Q: What does LAK on r²SCAN geometries give for an O atom (bonded to 2 In and 1 Ga at 1.85 to 2.15 Å) (the higher in coupling of 2 such) in amorphous In-Ga oxide (In:Ga = 1:1) (defect-free, quenched sample 4) (remark: such values missed their lab check; a learned potential made the glass)?
A: The NQCC C_Q for ¹⁷O is 4.91 MHz.

Task: estimate the r²SCAN with semicore states result for an O atom (bonded to 1 In, 1 Ga and 2 Zn at 1.84 to 2.42 Å) in InGaZnO4 in the amorphous phase (defect-free quenched configuration #8) (remark: such values missed their lab check; a learned potential made the glass).
Answer: NQCC C_Q for ¹⁷O 3.81 MHz

Q: What does HSE06 on r²SCAN geometries give for an O atom (bonded to 4 In; 3.19 Å from the defect) at an O vacancy (charge 0; the missing O was bonded to 3 In and 1 Zn; nearest metals In at 1.2 Å, Zn at 2.1 Å, In at 2.3 Å, In at 3.1 Å and In at 3.2 Å) in a-In-Zn-O (cation ratio In:Zn = 1:2) (remark: such values missed their lab check; a learned potential made the glass; the structure isn't a minimum in HSE06)?
A: The NQCC C_Q for ¹⁷O is 4.88 MHz.

Q: What does HSE06 on r²SCAN geometries give for an O atom (bonded to 1 In, 1 Ga and 1 Zn; 3.75 Å from the defect) at an O vacancy (charge +2; the missing O was bonded to 2 In and 2 Zn; nearest metals Zn at 1.8 Å, Zn at 2.1 Å, In at 2.3 Å, In at 2.7 Å and Ga at 3.3 Å) in amorphous 2:1:1 indium-gallium-zinc oxide (remark: such values missed their lab check; a learned potential made the glass; includes a lasting rearrangement of the glass)?
A: The NQCC C_Q for ¹⁷O is 5.60 MHz.